Simulation summary

Compound	Symmetry	Functional	Remark	Result
TaMnFe₂C	No. 123	r²SCAN	-	distance between the nearest iron and carbon atoms 1.91 Å; distance between the nearest manganese and carbon atoms 1.92 Å; distance between the nearest tantalum and manganese atoms 2.70 Å
Sr2LaIr	Amm2	r2SCAN+rVV10	metallic, and in good metals electrons carry most of the heat	B/G 2.28; longitudinal acoustic velocity 2.98 km/s; S-wave velocity V_S 1.57 km/s; Debye-averaged speed of sound 1.75 km/s; Debye temperature (Θ_D) 156 K; minimum lattice thermal conductivity 0.30 W/m-K
K₄ZnO₃	No. 2	r2SCAN shifted to the HSE06 gap	-	optical absorption edge at 1 μm⁻¹ (direct transitions only) 3.31 eV; calculated excess of the optical onset over the energy gap 0.07 eV; optical absorption edge at 10 μm⁻¹ (direct transitions only) 4.63 eV; coefficient of direct absorption for 589 nm light 0.00 per μm; ideal solar cell efficiency for a 0.5 μm thick absorber with direct absorption only 2.2 %
CaY₄S₆	No. 63	HSE	-	calculated bandgap 0.0 eV
SrNdAuTe₃	No. 63	r2SCAN+rVV10	-	volume 31 Å³/atom
BaAu₁₁Si	No. 12	r²SCAN	-	ε″ (interband, 0.5 eV) 98; ε″ (interband, 0.75 eV) 68; ε″ (interband, 1 eV) 49; ε″ (interband, 1.25 eV) 35; ε″ (interband, 1.5 eV) 24; ε″ (interband, 2 eV) 14
MgV4O10	Pmm2	HSE	-	largest magnitude of the magnetisation integrated over one V-centred atomic sphere 0.71 Bohr magnetons
C₆H₅CuN₄O₂S	No. 14	HSE	-	calculated minimum direct band gap 2.28 eV; calculated energy gap including spin-orbit interaction 2.12 eV
Sc₃SnB	No. 221	r²SCAN	-	PDOS(E_F) of scandium 3d orbitals per eV per atom of Sc 0.31; PDOS(E_F) of tin 5s orbitals per eV per atom of Sn 0.001; PDOS(E_F) of tin 5p orbitals per eV per atom of Sn 0.024; PDOS(E_F) of boron 2p orbitals per eV per atom of B 0.20
ScZr3F15	R-3c	r²SCAN	-	effective mass of electrons 7.70 m₀
LaPd₈Pt₄	No. 139	r²SCAN	-	mean Bader basin volume V_Bader of La 19.9 Å³; mean Bader basin volume V_Bader of Pd 16.2 Å³; mean Bader basin volume V_Bader of Pt 17.1 Å³
TbPd₂Sn	No. 225	r²SCAN	-	plasma energy 4.47 eV; r.m.s. Fermi speed 5.53 ×10⁵ m/s; product of resistivity and mean free path 14.4 ×10⁻¹⁶ Ω m²
Nb2MoRh	P4/mmm	r²SCAN	-	DOS at E_F 0.78 per eV per atom
CaCuP₂O₇	No. 2	r2SCAN shifted to the HSE06 gap	-	optical absorption edge at 1 μm⁻¹ (direct transitions only) 4.27 eV; calculated excess of the optical onset over the energy gap 0.01 eV; optical absorption edge at 10 μm⁻¹ (direct transitions only) 4.38 eV; coefficient of direct absorption for 589 nm light 0.00 per μm; ideal solar cell efficiency for a 0.5 μm thick absorber with direct absorption only 0.0 %
Ru₂AuAl₃	No. 65	r²SCAN	-	spectral reflectance R(λ) at 450 nm 42 %; spectral reflectance R(λ) at 550 nm 48 %; spectral reflectance R(λ) at 633 nm 52 %; spectral reflectance R(λ) at 650 nm 51 %
La8MgHf4O20	Pm	r²SCAN	-	distance between the nearest hafnium and oxygen atoms 1.93 Å; distance between the nearest magnesium and oxygen atoms 2.00 Å; distance between the nearest lanthanum and oxygen atoms 2.30 Å
NaLaScNbO₆	No. 12	r²SCAN	-	b-axis hole mass m_h,b 2.1 m₀; hole effective mass at 10 degrees from the crystallographic c direction 4.0 m₀; effective mass of holes at 10° to the bc-plane normal 8.1 m₀
BiFe(BO₃)₂	No. 148	r2SCAN+U	-	average net Bader charge per Bi atom 2.09 e; average net Bader charge per Fe atom 2.02 e; average net Bader charge per B atom 2.41 e; average net Bader charge per O atom -1.49 e
Mn3SiO4F2	Pnma	r2SCAN+U	-	average net Bader charge per Mn atom 1.59 e; average net Bader charge per Si atom 3.30 e; average net Bader charge per O atom -1.60 e; average net Bader charge per F atom -0.84 e
Sc₁₄MgHf	No. 123	r²SCAN	-	largest spin magnetic moment in an atom-centered sphere 0.68 Bohr magnetons
HoMg₂Cu₉	No. 194	r²SCAN	-	zz component of the Mg electric-field-gradient tensor in its principal axis system 0.04 ×10²¹ V/m²; electric field gradient asymmetry η at the magnesium nucleus 0.00; absolute value of the nuclear quadrupole coupling constant of magnesium 0.207 MHz; highest ν_NQR(Mg) 0.062 MHz
BaLaAl₂Ge₂	No. 164	r²SCAN	-	volume 26 Å³/atom
TbYV₂O₈	No. 119	r²SCAN	-	terbium 5d occupation number per atom 1.1; Tb 5d-band center vs. VBM (occupied states) -2.58 eV; yttrium 4d occupation number per atom 1.1; Y 4d-band center vs. VBM (occupied states) -2.55 eV; vanadium 3d occupation number per atom 2.9; V 3d-band center vs. VBM (occupied states) -3.00 eV
ZrNi₄Zn₈	No. 139	r²SCAN	-	incompressibility 138 GPa